Crystal, Space group, Case, Method, Result, measured
SrNiF4, Cmc2_1, -, r²SCAN+U, density 4.59 g cm⁻³; energy above the lowest-energy combination of other phases 14 meV atom⁻¹, -
V2SiO5, Fddd, -, r²SCAN+U, density 3.88 g cm⁻³; energy above the lowest-energy combination of other phases -17 meV atom⁻¹, -
A-site-ordered spinel CuGaCr4S8, -, -, DFT-r2SCAN, density 4.04 g cm⁻³; energy above the lowest-energy combination of other phases -46 meV atom⁻¹; atomization energy per atom 4.16 eV atom⁻¹, -
PbCu2Cl6, P2_1, -, r²SCAN+rVV10, density 4.14 g cm⁻³; energy above the lowest-energy combination of other phases 45 meV atom⁻¹; atomization energy per atom 3.12 eV atom⁻¹, -
LiCr2F6, C2/c, -, r²SCAN+U, density 3.74 g cm⁻³; energy above the lowest-energy combination of other phases 4 meV atom⁻¹, -
O-form P2O5, -, -, DFT-r2SCAN, density 2.66 g cm⁻³; energy above the lowest-energy combination of other phases 7 meV atom⁻¹; atomization energy per atom 5.11 eV atom⁻¹, "density = 2.72 g/cm³ (O-form, orthorhombic); P4O10 (amorphous): cohesive energy = 1626.8 kcal/mol, or 5.0389 eV per atom (atomization enthalpy at 298 K, thermochemical enthalpies)"
LiZr2Tc, Fm-3m, -, DFT-r2SCAN, density 6.63 g cm⁻³; energy above the lowest-energy combination of other phases 58 meV atom⁻¹; atomization energy per atom 4.98 eV atom⁻¹; total DOS at the Fermi energy 0.80 per eV per atom, -
Mg2NiH4, C2/m, -, DFT-r2SCAN, density 2.87 g cm⁻³; energy above the lowest-energy combination of other phases 21 meV atom⁻¹; atomization energy per atom 2.76 eV atom⁻¹, Mg2NiH4 (C2/c): density = 2.685 g/cm³
La3V2N6, I4/mmm, -, DFT-r2SCAN, density 6.58 g cm⁻³; energy above the lowest-energy combination of other phases -140 meV atom⁻¹; atomization energy per atom 6.07 eV atom⁻¹; total DOS at the Fermi energy 0.25 per eV per atom, -
NaCu4Se4, P63/mmc, -, DFT-r2SCAN, density 5.65 g cm⁻³; energy above the lowest-energy combination of other phases 8 meV atom⁻¹; atomization energy per atom 3.36 eV atom⁻¹; total DOS at the Fermi energy 0.27 per eV per atom, -
LaNi2Sn2, I4/mmm, -, DFT-r2SCAN, density 8.08 g cm⁻³; energy above the lowest-energy combination of other phases 110 meV atom⁻¹; atomization energy per atom 4.42 eV atom⁻¹; total DOS at the Fermi energy 0.59 per eV per atom, -
Fe2VSi, Fm-3m, no spin, DFT-r2SCAN, density 7.35 g cm⁻³; atomization energy per atom 4.93 eV atom⁻¹; total DOS at the Fermi energy 1.83 per eV per atom, -
Cs3TlF4, I4/mmm, -, DFT-r2SCAN, density 5.97 g cm⁻³; energy above the lowest-energy combination of other phases 100 meV atom⁻¹; atomization energy per atom 3.47 eV atom⁻¹, -
Ba2LaSc2NbO9, P321, NM calculation, DFT-r2SCAN, density 5.95 g cm⁻³; atomization energy per atom 6.73 eV atom⁻¹, -
HfMnP, Pnma, -, DFT-PBE, density 10.24 g cm⁻³; energy above the lowest-energy combination of other phases -99 meV atom⁻¹; atomization energy per atom 5.60 eV atom⁻¹; total DOS at the Fermi energy 0.38 per eV per atom, -
NaLaO2, Pmmn, -, DFT-PBEsol, density 5.05 g cm⁻³, -